First-principles data

copper zinc aluminum selenide CuZn₂AlSe₄ [Pm, #6] by DFT-r2SCAN -> calculated energy band gap 0.7 eV
SrCa₂Zn₂Ga₂ intermetallic [R3̄m, #166], (112̄0) face, 11.2-Å-thick slab by DFT-HSE06 -> calculated energy band gap 0.0 eV
GaAl₂B₂As₅ [R3m, #160] by DFT-HSE06 -> calculated energy band gap 1.0 eV
TiCoNi₂Al₂ intermetallic [Cmmm, #65], (010) face, 12.4-Å-thick slab by DFT-HSE06 -> calculated energy band gap 0.0 eV
Nb₂Sn intermetallic [I4/mmm, #139], (001) face, 4.5-Å-thick slab by HISS -> calculated energy band gap 0.0 eV
barium ruthenium germanide BaRu₂Ge₂ [Fddd, #70], (100) face, 9.5-Å-thick slab by DFT-HSE06 -> calculated energy band gap 0.0 eV
sodium titanium oxide Na₂TiO₃ [C2/c, #15], (001) face, 10.0-Å-thick slab by DFT-HSE06 -> calculated energy band gap 4.8 eV
Sc₄N₂Se₃ [C2/m, #12], (010) face, 7.3-Å-thick slab by HSEsol -> calculated energy band gap 2.4 eV
U₂N₂Te [I4/mmm, #139], (101) face, 7.3-Å-thick slab by PBEsol+SOC -> calculated energy band gap 0.0 eV
Cu₂Sb₂S₅ [C2/m, #12], sheet, 2L by HSE06+D3(BJ) -> calculated energy band gap 0.0 eV
LaPd4Sn2 [P42/mnm], (100) surface, 8.0 Å film by WC -> calculated energy band gap 0.0 eV
Hf4Ni3Cu [Pm] by HSE12s -> calculated energy band gap 0.0 eV
SrMg₂PtIn intermetallic [I4mm, #107], (100) face, 13.1-Å-thick slab by DFT (LDA) -> calculated energy band gap 0.0 eV
Ru₄Ir₄Ni intermetallic [I4/mmm, #139], (110) face, 11.3-Å-thick slab by HSE12s -> calculated energy band gap 0.0 eV
Y₂Au₂Bi intermetallic [P4/mbm, #127] by rev-vdW-DF2 -> calculated energy band gap 0.0 eV
La6CoSn2 [P-62m] by mBEEF -> calculated energy band gap 0.0 eV
teepleite (Na₂H₄BO₄Cl) by PBE0 -> calculated energy band gap 7.3 eV
ordered Hf₂Ta₀.₅Nb₀.₅Se₃Te₃ [P1, #1] by HISS -> calculated energy band gap 0.0 eV
potassium palladium telluride K₂Pd₃Te₄ [Fmmm, #69] by GW (G0W0@r2SCAN) -> calculated energy band gap 1.0 eV
yttrium gold telluride Y₅AuTe₄, (001) film, roughly 9 angstroms thick, using the ordered phase's crystallographic axes, outermost yttrium atoms replaced by scandium by HISS -> calculated energy band gap 0.0 eV
titanium tantalum germanide TiTa₂Ge₆, (001) film, t_film ≈ 14 Å, surface ∥ parent {0001}_hex, Mo replacing the outermost Ta by DFT-r2SCAN -> calculated energy band gap 0.0 eV
NbMo intermetallic [P4/nmm, #129], (100) face, 4.5-Å-thick slab by DFT-r2SCAN -> calculated energy band gap 0.0 eV
CaAlSiH [P3m1, #156] by TASK -> calculated energy band gap 1.1 eV
Sc2S3 [C2/c], (010) surface, 16.3 Å film by DFT-HSE06 -> calculated energy band gap 2.2 eV [observed: bulk Sc2S3 (Fddd): band gap 2.78 eV]
Sb4STe5 [Cm], sheet, 1 layer by r2SCAN+D3(BJ) -> calculated energy band gap 0.9 eV
ZnSnPSb [Cc, #9], (010) face, 12.7-Å-thick slab by HISS -> calculated energy band gap 1.1 eV
Sc₂PtPd intermetallic [Fm3̄m, #225], (110) face, 11.5-Å-thick slab by DFT-HSE06 -> calculated energy band gap 0.0 eV
lithium cyanide (LiCN) [Pnma, #62] by HSE12 -> calculated energy band gap 8.0 eV
magnesium copper selenide MgCu₂Se₂ [R3̄m, #166], (112̄0) face, 11.7-Å-thick slab by DFT-HSE06 -> calculated energy band gap 1.6 eV
indium gallium aluminum phosphide InGa₂Al₃P₆ [C2, #5], (100) face, 11.7-Å-thick slab by DFT-HSE06 -> calculated energy band gap 1.9 eV
yttrium platinum germanide YPt₄Ge, (001) film, roughly 14 angstroms thick, using the ordered phase's crystallographic axes, outermost yttrium atoms replaced by lanthanum by DFT-HSE06 -> calculated energy band gap 0.0 eV
Tl₂PdClBr₃ [Amm2, #38], (010) face, 20.2-Å-thick slab by DFT-HSE06 -> calculated energy band gap 2.2 eV